First-principles data

- BaF5Ga (P212121), magnesium on the gallium site: r2SCAN with HSE06 band edges (remark: further charges may be stable) ZPL energy for electron capture by the 0 charge state 5.44 eV, relaxation energy E_rel (electron capture, initial charge 0) 2.68 eV, mean phonon energy ħω for electron capture at q = 0 50 meV, lower bound on the Huang–Rhys factor S for electron capture in charge state 0 53.9, classical energy barrier to non-radiative electron capture by the defect in charge state 0 0.71 eV, PL peak position for radiative electron capture by the 0 charge state 2.77 eV
- Ca2O10Si2TiZr (P-1), aluminum on the zirconium site: r2SCAN with HSE06 band edges emission FWHM at 300 K for electron capture in charge state 0 0.85 eV
- monoclinic hafnium(IV) oxide (P21/c), aluminum on the hafnium site paired with silicon on the hafnium site: HSE06 (remark: some electrons of Al_Hf–Si_Hf(-3) may be the host's own; some electrons of Si_Hf(-2) may be the host's own) association energy (isolated defects minus complex) for (Al_Hf-Si_Hf)′′′ from Al_Hf′ + Si_Hf′′ 0.05 eV
- BaNbO6Sb (P-31c), titanium on the niobium site: r2SCAN with HSE06 band edges emission FWHM at 300 K for electron capture in charge state 0 0.79 eV